Simulation summary

r2SCAN on HSE06 geometries gives substitutional Pt on the Ga site in wurtzite gallium nitride (charge +2, spin 1/2, about Cs symmetry, nucleus: Ga with 4 N at 1.92 to 2.01 Å, 3.28 Å from the atom with the most spin, mean of 2 alike) (remark: the isotropic part lacks core polarization; in a test radical the isotropic part was over 25% off the all-electron value) an isotropic ⁶⁹Ga hyperfine coupling a of 19.5 MHz and an axial ⁶⁹Ga hyperfine coupling b (A∥ = a + 2b) of 3.04 MHz.